Simulation summary

MgAuGa5 (P4/mmm) by DFT-r2SCAN -> average QTAIM atomic volume of Mg 6.3 Å^3, average QTAIM atomic volume of Au 24.0 Å^3, average QTAIM atomic volume of Ga 19.9 Å^3
MgVP4O12 (C2/c) by DFT-HSE06 -> maximum absolute site-projected moment within V spheres 2.25 μ_B
NiRhAs6 (C2/m) by DFT-r2SCAN -> C46 2.0 GPa
SrLaNi10 (Pmmm) by DFT-r2SCAN -> calculated E_gap 0.00 eV